Computed values

ωB97X-D3(BJ) gives an intermediate of the gas-phase ligand exchange AlF3 + AlI3 → AlF2I + AlFI2 (singlet, with both the old and the new bonds) a d(Al–F) for the bond broken by the reaction of 1.79 Å, a bond order (Mayer) of the Al–F bond broken on going from reactants to products of 0.64, a d(Al–I) for the bond broken by the reaction of 2.62 Å, a bond order (Mayer) of the Al–I bond broken on going from reactants to products of 0.73, an Al-I internuclear distance for the bond formed in going from reactants to products of 2.58 Å and a Mayer bond order for the aluminum–iodine bond established in the course of the reaction of 0.74.
ωB97X-D3(BJ) predicts that the saddle point for the gas-phase PtF6 + AlCl3 → PtClF5 + AlCl2F ligand-exchange reaction (on the S = 1 surface) has a length of the forming Al–F bond of 1.74 Å and a Mayer bond index for the forming Al-F bond of 0.80.
ωB97X-D3(BJ) gives the product complex of the gas-phase ligand exchange WF6 + AlH3 → WHF5 + AlH2F (singlet) an Al-F internuclear distance for the bond formed in going from reactants to products of 1.64 Å and a Mayer bond order for the aluminum–fluorine bond established in the course of the reaction of 1.13.
ωB97X-V gives an intermediate formed when WOF$_{4}$ undergoes gas-phase ligand exchange with Al(CH$_{3}$)$_{3}$ to yield WO(CH$_{3}$)F$_{3}$ and Al(CH$_{3}$)$_{2}$F (singlet, with both the reactant and the product bonds) an Al-F internuclear distance for the bond formed in going from reactants to products of 1.89 Å and a Mayer bond order for the aluminum–fluorine bond established in the course of the reaction of 0.45.
ωB97X-D3(BJ) gives the transition state for gas-phase ligand exchange between MoF$_{6}$ and AlH(CH$_{3}$)$_{2}$ to give MoHF$_{5}$ and Al(CH$_{3}$)$_{2}$F (singlet PES, step 1/2) an Al-F internuclear distance for the bond formed in going from reactants to products of 2.08 Å and a Mayer bond order for the aluminum–fluorine bond established in the course of the reaction of 0.20.
ωB97X-D3(BJ) predicts that gaseous AlF3(NCMe) (name: (acetonitrile)trifluoroaluminium) has a center-to-ligand Al-F separation of 1.660 Å, an Al-N internuclear distance of 1.988 Å, an angle subtended at Al by two F atoms of 117 degrees and an angle subtended at Al by F and N of 101 degrees.
ωB97X-D3(BJ) gives the product complex of the gas-phase ligand exchange TaF5 + Al(CH3)3 → Ta(CH3)F4 + Al(CH3)2F (singlet) an Al-F internuclear distance for the bond formed in going from reactants to products of 1.84 Å and a Mayer bond order for the aluminum–fluorine bond established in the course of the reaction of 0.54.
ωB97X-D3(BJ) gives an intermediate formed when WOF4 undergoes gas-phase ligand exchange with AlCl3 to yield WOClF3 and AlCl2F (on the singlet surface, new bonds made with the old ones still present) an Al-F internuclear distance for the bond formed in going from reactants to products of 1.74 Å and a Mayer bond order for the aluminum–fluorine bond established in the course of the reaction of 0.75.
ωB97X-D3(BJ) gives the gas-phase AlF$_{3}$ + AlI$_{3}$ ligand-exchange product complex before dissociation into AlF$_{2}$I and AlFI$_{2}$ (singlet state) a d(Al–F) for the bond broken by the reaction of 1.81 Å, a bond order (Mayer) of the Al–F bond broken on going from reactants to products of 0.62, a d(Al–I) for the bond broken by the reaction of 4.47 Å, a bond order (Mayer) of the Al–I bond broken on going from reactants to products of 0.02, an Al-I internuclear distance for the bond formed in going from reactants to products of 2.42 Å and a Mayer bond order for the aluminum–iodine bond established in the course of the reaction of 1.27.
PBE0-D3(BJ) gives gaseous AlHF2 an Al-F coordination bond length, from central Al to ligand F of 1.639 Å, an Al-H coordination bond length, from central Al to ligand H of 1.557 Å, an IAO charge on the central Al of 1.47 e and a QTAIM charge on the central Al atom of 2.44 e.
ωB97X-D3(BJ) gives the transition state for gas-phase ligand exchange between ReF$_{6}$ and Al(CH$_{3}$)$_{3}$ to give Re(CH$_{3}$)F$_{5}$ and Al(CH$_{3}$)$_{2}$F (via the spin-doublet route) a length of the forming Al–F bond of 2.03 Å and a Mayer bond index for the forming Al-F bond of 0.27.
ωB97X-D3(BJ) predicts that the precursor complex in the gas-phase ligand metathesis of MoO$_{2}$F$_{2}$ with Al(CH$_{3}$)$_{2}$Cl giving MoO$_{2}$ClF and Al(CH$_{3}$)$_{2}$F (singlet state) has an Al-F internuclear distance for the bond formed in going from reactants to products of 4.26 Å and a Mayer bond order for the aluminum–fluorine bond established in the course of the reaction of 0.00.
ωB97X-D3(BJ) gives the vapor-phase ligand metathesis of AlF$_{3}$ with Si$_{2}$H$_{6}$ giving AlHF$_{2}$ and SiH$_{3}$SiH$_{2}$F a d(Al-F) for the reacting bond of reactant 1 of 1.64 Å, a Mayer bond order of the reacting Al-F bond in the first reactant of 1.15, a Hirshfeld stockholder charge of the first reactant's aluminum atom of 0.86 e, a bond distance d(Si–H) (reactant 2, reacting bond) of 1.49 Å, a Mayer bond order of the second reactant's reacting silicon–hydrogen bond of 0.95 and a Hirshfeld charge of the reacting Si atom in the second reactant of 0.2 e.
ωB97X-D3(BJ) gives gaseous AlFCl2⁺ (doublet, cation of: dichlorofluoroaluminium) an Al-F internuclear distance of 1.602 Å, a center-to-ligand Al-Cl separation of 2.109 Å, an angle subtended at Al by two Cl atoms of 81 degrees, a narrowest Cl–Al–F angle of 139 degrees and a maximum Cl-Al-F angle of 140 degrees.
ωB97X-D3(BJ) gives the precursor complex in the gas-phase ligand metathesis of MoO$_{2}$F$_{2}$ with AlI$_{3}$ giving MoO$_{2}$FI and AlFI$_{2}$ (singlet state) an Al-F internuclear distance for the bond formed in going from reactants to products of 4.42 Å and a Mayer bond order for the aluminum–fluorine bond established in the course of the reaction of 0.00.
ωB97X-D3(BJ) predicts that the precursor complex in the gas-phase ligand metathesis of MoOF$_{4}$ with AlH$_{3}$ giving MoH(O)F$_{3}$ and AlH$_{2}$F (singlet state) has an Al-F internuclear distance for the bond formed in going from reactants to products of 3.34 Å and a Mayer bond order for the aluminum–fluorine bond established in the course of the reaction of 0.00.
ωB97X-V gives an intermediate formed when WOF$_{4}$ undergoes gas-phase ligand exchange with AlH$_{3}$ to yield WH(O)F$_{3}$ and AlH$_{2}$F (singlet, with both the reactant and the product bonds) an Al-F internuclear distance for the bond formed in going from reactants to products of 1.76 Å and a Mayer bond order for the aluminum–fluorine bond established in the course of the reaction of 0.72.
ωB97X-V predicts that the transition state for gas-phase ligand exchange between WF$_{6}$ and AlI$_{3}$ to give WF$_{5}$I and AlFI$_{2}$ (singlet-state reaction) has a length of the forming Al–F bond of 1.68 Å and a Mayer bond index for the forming Al-F bond of 0.94.
ωB97X-D3(BJ) gives the pre-reaction complex of the gas-phase insertion AlF$_{3}$ + SiCl$_{2}$ → Al(SiCl$_{2}$F)F$_{2}$ (singlet state) a d(Al–F) for the bond broken by the reaction of 1.81 Å, a bond order (Mayer) of the Al–F bond broken on going from reactants to products of 0.60, an Al-Si internuclear distance for the bond formed in going from reactants to products of 3.02 Å, a Mayer bond order for the aluminum–silicon bond established in the course of the reaction of 0.04, a Si-F internuclear distance for the bond formed in going from reactants to products of 1.85 Å and a Mayer bond order for the silicon–fluorine bond established in the course of the reaction of 0.57.
ωB97X-D3(BJ) predicts that the product complex of the gas-phase ligand exchange TiF4 + Al(N(CH3)2)3 → Ti(N(CH3)2)F3 + Al(N(CH3)2)2F (singlet) has an Al-F internuclear distance for the bond formed in going from reactants to products of 1.67 Å and a Mayer bond order for the aluminum–fluorine bond established in the course of the reaction of 1.04.
ωB97X-D3(BJ) predicts that the transition state of the gas-phase abstraction AlF3 + CH3 → AlF2 + CH3F (doublet path) has an Al-F distance (breaking bond) of 1.80 Å, a Mayer bond order of the scissile aluminum–fluorine bond of 0.60, a length of the forming C–F bond of 1.71 Å and a Mayer bond index for the forming C-F bond of 0.40.
PBE0-D3(BJ) gives gaseous AlF2Cl a central-atom-to-ligand Al-F distance of 1.631 Å, a central-atom-to-ligand Al-Cl distance of 2.060 Å, an intrinsic atomic orbital charge on the central Al of 1.56 e and an atoms-in-molecules (AIM) charge of the central Al atom of 2.52 e.
ωB97X-D3(BJ) gives an intermediate formed when NbF$_{5}$ undergoes gas-phase ligand exchange with AlH$_{3}$ to yield NbHF$_{4}$ and AlH$_{2}$F (singlet, with both the reactant and the product bonds) an Al-F internuclear distance for the bond formed in going from reactants to products of 1.80 Å and a Mayer bond order for the aluminum–fluorine bond established in the course of the reaction of 0.61.
ωB97X-D3(BJ) gives an intermediate formed when TiF$_{4}$ undergoes gas-phase ligand exchange with AlH(CH$_{3}$)$_{2}$ to yield TiHF$_{3}$ and Al(CH$_{3}$)$_{2}$F (singlet, with both the reactant and the product bonds) an Al-F internuclear distance for the bond formed in going from reactants to products of 1.80 Å and a Mayer bond order for the aluminum–fluorine bond established in the course of the reaction of 0.60.